First-principles data

[r2SCAN+rVV10] CrB-type nickel monoboride, selenium dopant on a boron site, 1 of 12 replaced: density of states within about 0.4 eV of the Fermi level = 0.386 states/eV per atom
[DFT-LDA] Pt5PdTe6S6 (Cm) (remark: doubtful: it includes the strain energy of another functional's geometry): formation energy = -0.35 eV per atom